Computed values

| crystal | symmetry | system | theory | average voltage vs. Na down to 0.05 V [V] | sodium storage capacity with a lower cutoff voltage of 0.05 V [mAh/g] | volume expansion on discharge to 0.05 V vs. Na metal [%] |
|---|---|---|---|---|---|---|
| Na2CaAl2SiO4(PO4)2 | I41/acd, No. 142 | metal: Na, role: anode | r2SCAN | 0.63 | 804 | 141 |